Computed values

Co2NiTe6 (P-31m) by LDA -> lowest optical phonon at the zone centre (negative if imaginary) 95.98 cm⁻¹
Ni3AgSn3 (Cm, no. 8) by PBEsol -> lowest optical phonon at the zone centre (negative if imaginary) 77.66 cm⁻¹
Ni2CuAl4 (R3m) by EAM (force field) (remark: doubtful: it relaxed to a cell whose proportions differ from the given one's by over 8%) -> lowest optical phonon at the zone centre (negative if imaginary) 47.80 cm⁻¹
ZrCoBC (P4/nmm, no. 129) by PBEsol -> lowest optical phonon at the zone centre (negative if imaginary) 120.8 cm⁻¹
D022 MoNi3 by EAM (force field) -> lowest optical phonon at the zone centre (negative if imaginary) 139.5 cm⁻¹
SrB2C2 (P4/mbm) by PBEsol -> lowest optical phonon at the zone centre (negative if imaginary) 125.8 cm⁻¹
RhCo4 (R-3m, no. 166) by PBEsol -> lowest optical phonon at the zone centre (negative if imaginary) 87.70 cm⁻¹
Ta3NbC (C2/m) by PBEsol -> lowest optical phonon at the zone centre (negative if imaginary) 58.42 cm⁻¹
HfSnGe2O8 (Cmmm, no. 65) by PBEsol -> lowest optical phonon at the zone centre (negative if imaginary) 83.23 cm⁻¹
Ag2SnSTe2 (Cmc2_1, no. 36) by PET-OMat-S (machine-learned potential) -> lowest optical phonon at the zone centre (negative if imaginary) 23.40 cm⁻¹
Co2Pt2NiAl (P4mm, no. 99) by EAM (force field) (remark: doubtful: it relaxed to a cell whose proportions differ from the given one's by over 8%) -> lowest optical phonon at the zone centre (negative if imaginary) 61.42 cm⁻¹
ZnBi2F8 (C2/m, no. 12) by PET-MAD-S 1.6 (machine-learned potential) -> lowest optical phonon at the zone centre (negative if imaginary) 77.34 cm⁻¹
YNb2Ru3 (P4/mmm, no. 123) by PET-OMAD-S (machine-learned potential) -> lowest optical phonon at the zone centre (negative if imaginary) 72.69 cm⁻¹
B3N2P (I-4m2, no. 119) by PET-OMAD-S (machine-learned potential) -> lowest optical phonon at the zone centre (negative if imaginary) 357.1 cm⁻¹
La4YSe5 (I4/mmm, no. 139) by PBEsol -> lowest optical phonon at the zone centre (negative if imaginary) 35.05 cm⁻¹
BaThSb2 (R-3m, no. 166) by PBEsol -> lowest optical phonon at the zone centre (negative if imaginary) 76.25 cm⁻¹